tetragonal Ti$_2$Ir (I4/mmm) was studied in PET-OMat-S (machine-learned potential) (remark: without LO-TO splitting), where its ω$_{max}$(Γ) equals 352 cm-1.

Si4GeC3 (P-43m) (-0.8% biaxial strain in the (001) plane) was studied in PET-MAD-S 1.6 (machine-learned potential), where its average volume per atom equals 12.4 A^3/atom.

ε-Ag$_3$Sn (Pmmn) (+1.5% uniaxial deformation along [010]) was studied in HISS, where its N(E) within ~0.2 eV of E$_F$ equals 0.201 states/eV per atom, its ΔE vs. the undeformed cell equals 1.102 meV per atom and its uniaxial stress (tension positive) equals 1.260 GPa.

Within r2SCAN, Be1 K1 P2 Rb3 (R3m, no. 160) is found to have a volumetric mass density of 2.467 g cm⁻³, an avg. NN distance r$_{NN}$ of 2.793 Å, a unit cell dimension a of 5.794 Å, a unit-cell parameter c of 25.46 Å, an average distance between Rb and its 4 nearest neighbours of 3.487 Å and an average distance between K and its 4 nearest neighbours of 3.493 Å.

orthorhombic YInTe$_2$ (Amm2) was studied in HSE06, where its calculated bandgap energy equals 0.33 eV.

Within HSE06, rhombohedral Mg$_2$Cd$_3$Se$_3$Te$_2$ (R3m) (-3.6% uniaxial deformation along [0001]) is found to have a unit cell dimension a of 4.470 Å, a unit-cell parameter c of 52.08 Å, a volumetric mass density of 4.853 g cm⁻³, an avg. NN distance r$_{NN}$ of 2.642 Å, a minimum first-shell distance around Te of 2.741 Å and a distance from Te to its farthest first-shell neighbor of 2.803 Å.

Within PBEsol, Zr2Pt2AlSb (I-42d) (remark: without LO-TO splitting) is found to have an ω$_{max}$(Γ) of 304 cm-1.

orthorhombic YNi$_4$Ga (Cmmm) was studied in LDA, where its average volume per atom equals 13.1 A^3/atom.